First-principles data

GaIn2P3 (No. 119), (001) biaxial strain, ε = -0.75%; PET-OMAD-S (machine-learned potential); cell volume per atom: 23.4 Å³ per atom
BiBr3Cl3Li2Rb (No. 1), (100) biaxial strain, ε∥ = +1%, ε⊥ = 0; r2SCAN; strain energy: 0.596 meV/atom; ⟨σ∥⟩ (tension positive): 0.287 GPa
Ge2MgO6Ru (No. 12); PBEsol; lowest zone-centre optic mode frequency (negative when imaginary): -149.6 cm⁻¹
Ge4S2SeTe (No. 8); HSE06; computed band gap: 0.55 eV